First-principles data

Au2 Hf1 Pt1 (P4/mmm) by vdW-DF2 (remark: doubtful: it relaxed to a cell whose proportions differ from the given one's by over 8%) => formation energy -0.35 eV/atom
Ag3Cd2BiO6 (C2/m), -2% biaxial strain in the (010) plane by mBEEF => volume 15.8 Å³/atom
Rh2Ni4AlGe5 (I4/mmm) by r²SCAN => density 8.913 g/cm³, mean distance to the nearest neighbour 2.533 Å, lattice constant a 4.214 Å, lattice constant c 17.43 Å, mean distance from the Rh site to its 14 nearest neighbours 2.778 Å
GaAlBAs3 (P3m1), at 5 GPa by r²SCAN => lowest optical phonon at the zone centre (negative if imaginary) 57.92 cm⁻¹, mean lattice thermal conductivity at 300 K 35.80 W/(m K), lattice thermal conductivity across the c axis at 300 K 39.58 W/(m K), lattice thermal conductivity along the c axis at 300 K 28.26 W/(m K), mean lattice thermal conductivity at 300 K with a single isotope of each element 36.47 W/(m K)
V6WGe (Pm-3) by LDA (VWN) => theoretical band gap 0.00 eV
Hf1 Mo1 S2 Te2 (P-6m2) by rVV10 => lowest optical phonon at the zone centre (negative if imaginary) 21.66 cm⁻¹
Nb1 Ni1 Ti2 (Cmmm) by vdW-DF3-opt1 => density of states within about 0.4 eV of the Fermi level 1.119 states/eV per atom
Ag1 F8 Sr2 Y1 (I4/mmm) by GGA-PBEsol => static dielectric constant 8.6
HfSeTe (P3m1) by rVV10 => volume 28.6 Å³/atom
Ca1 N1 Pd1 Si1 (P4/nmm) by TPSS (remark: doubtful: the k-mesh, or the interpolation on it, may be too coarse) => density of states within about 0.2 eV of the Fermi level 0.164 states/eV per atom
As2 Fe2 O7 (C2/m) by r²SCAN (remark: doubtful: it relaxed to a cell whose proportions differ from the given one's by over 8%) => lowest optical phonon at the zone centre (negative if imaginary) -57.56 cm⁻¹
Lu2 Ni1 Zn1 (Fm-3m) by BLYP => density of states within about 0.2 eV of the Fermi level 0.545 states/eV per atom, mean Fermi velocity 5.090 10⁵ m/s